{"compound": "VWN₂", "space_group": "Imm2, orthorhombic", "method": "MACE-MPA-0 (machine-learned potential)", "enthalpy of formation [eV per atom]": -0.6}
{"compound": "Ti2MoCo2Si3", "space_group": "Cmcm", "method": "DFT-PBEsol", "remark": "doubtful: it includes the strain energy of another functional's geometry", "enthalpy of formation [eV per atom]": -0.8}
{"compound": "MnPd₄Zn", "space_group": "P2₁/m, monoclinic", "method": "DFT (LDA)", "remark": "not the ground state; doubtful: it includes the strain energy of another functional's geometry", "enthalpy of formation [eV per atom]": -0.2}
{"compound": "Li₄C₂PN₃", "space_group": "Amm2, orthorhombic", "method": "DFT (LDA)", "remark": "doubtful: it includes the strain energy of another functional's geometry", "enthalpy of formation [eV per atom]": -0.5}
{"compound": "Mg2Ge2AsP3", "space_group": "C2", "method": "SevenNet-0 (machine-learned potential)", "enthalpy of formation [eV per atom]": -0.3}
{"compound": "thorium diantimonide", "space_group": "P4/nmm, tetragonal", "method": "DFT-PBEsol", "enthalpy of formation [eV per atom]": -0.8}
{"compound": "orthorhombic Ti₃Sn", "method": "PET-MAD-S 1.6 (machine-learned potential)", "enthalpy of formation [eV per atom]": -0.3}
{"compound": "GeSb2Se2Te2", "space_group": "R3m", "system": "sheet, 1 layer", "method": "PET-OMat-S (machine-learned potential)", "remark": "doubtful: it includes the strain energy of another functional's geometry", "enthalpy of formation [eV per atom]": -0.1}